## clean Cu(111), reaction nPrCOOH → C4H7O2* + H* (by C-H scission; nPrCOOH = butanoic acid), surface cell area 0.88 nm²
r2SCAN+rVV10 results
Bader atomic charge of the Cu atom taking part in the reaction, at the transition state: 0.13 e
Bader atomic charge of the C atom taking part in the reaction, at the transition state: -0.09 e
Bader atomic charge of the H atom taking part in the reaction, at the transition state: -0.12 e